Simulation summary

- wurtzite ZnO (P63mc), Cu on Zn's site next to Li on Zn's site, charge -1, spin 1/2, about Cs symmetry, nucleus: Cu with 4 O at 1.86 to 2.02 Å, part of the defect and with the most spin: r²SCAN on HSE06 geometries (remark: transition-metal guests' couplings missed their lab check; much of the isotropic part may be the PAW potential's error; the orbital term is left out, and may be large) ⁶³Cu isotropic hyperfine constant -161 MHz
- α-quartz O2Si, complex formed by Ga on the Si site and a Cu interstitial defect (Ga_{Si}–Cu_{i}), charge +1, spin 1/2, about C1 symmetry, nucleus: Cu with 4 O at 1.85 to 2.37 Å, part of the defect and with the most spin: r²SCAN on HSE06 geometries (remark: transition-metal guests' couplings missed their lab check; much of the isotropic part may be the PAW potential's error; the orbital term is left out, and may be large) ⁶³Cu isotropic hyperfine constant -50.8 MHz